{"compound": "Cl-terminated Si0.5Ge0.5(100)-(2×1) with one Cl per dimer atom", "system": "etch step (*Si)SiCl3 + *Ge-Cl → *Si-*Ge + SiCl4(g), where the two that stay were already bonded before the step (SiCl4 leaving, with a neighbour's Cl; once the site has reacted with 2 HCl), reactant geometry at the Si center: r(Si-Cl) = 2.04, 2.04, 2.04 Å, r(Si-Si) = 2.38 Å, the 2.38 Å bond dissociates, in-plane cell area 1.22 nm²", "method": "transition-state theory on HSE06-D3(BJ)//r2SCAN+rVV10 with a ωB97M-V cluster correction", "remark": "r2SCAN+rVV10 missed its lab check on barriers; includes the strain of a crowded layer; one random arrangement of the alloy", "log10(k/s⁻¹) for barrier crossing at 25 °C": -11.8, "log10(k/s⁻¹) for barrier crossing at 250 °C": -1.0, "log10(k/s⁻¹) for barrier crossing at 600 °C": 4.7}
{"compound": "amorphous In-Zn mixed oxide with a molar In-to-Zn ratio of 5:1", "system": "O atom (bonded to 3 In; 3.01 Å from the defect) at an O vacancy with one H 3.7 Å away (charge -1; as H on metal; the missing O was bonded to 3 In; the metals nearest to the vacant site are In at 1.9 Å, In at 2.0 Å, In at 2.4 Å, In at 2.7 Å and Zn at 4.0 Å)", "method": "LAK on r2SCAN geometries", "remark": "such values missed their lab check; a learned potential made the glass; the structure isn't a minimum in HSE06; it may ionize in a larger cell; metals trap two of the electrons, and in HSE06 such forms are almost never as stable as charge +1", "¹⁷O QCC (C_Q) [MHz]": 3.86}
{"compound": "Ga_i near the a-Al2O3/a-InGa3Zn2O8 interface", "system": "6.8 Å into the amorphous InGa3Zn2O8 from interface 1, bonded to 4 O at charge +3, bonded to 1 In + 3 O at charge +1", "method": "TASK", "remark": "one site in one model; a metastable level in HSE06; includes a wider rearrangement of the stack; not converged with the cell's size; the same calculation in HSE06 missed its lab check", "+2/+1 trap level above the valence band edge of amorphous InGa3Zn2O8 [eV]": 1.24}
{"compound": "underdense amorphous InGaZnO4 of density 5.24 g/cm³", "system": "O atom (neighbours Zn at 1.85 Å (which has 3 O), Ga at 1.88 Å (4 O), Zn at 2.00 Å (4 O), Zn at 2.09 Å (4 O)), defect-free, quenched sample 5, rearranged to a lower-energy structure, broadened by 1 eV, energy axis aligned to the experimental ZnO peak", "method": "r2SCAN with half a core hole", "remark": "not checked against measurements; a learned potential made the glass", "O K-edge σ_abs at peak 1 of 2 [Mb]": 1.25, "peak absorption cross section at the oxygen K edge (2nd peak out of 2) [Mb]": 0.56}